Simulation summary

Calculations on the reaction CH2NH2* → CH2NH* + H* on Al-terminated RuAl(100) with optB88-vdW//rev-vdW-DF2 (remark: the same calculation in rev-vdW-DF2 missed its lab check) yield an activation energy (Ea) relative to the adsorbed reactant state of 1.07 eV. Calculations on a single ruthenium adatom on ruthenium (0001) with cobalt on a quarter of the top-layer lattice sites with GGA-PBEsol (remark: the added element's arrangement is assumed) yield a dTS(ad–Ru), shortest, lowest-barrier hop of 2.28 angstrom, a hTS of the easiest hop (zero at the clean surface's outermost atom) of 1.71 angstrom, a Bader charge at the transition state of the lowest-barrier hop of -0.07 e and an abs(ms) of the adatom from Hirshfeld partitioning, saddle point of the lowest-barrier hop of 0.62 μ_B.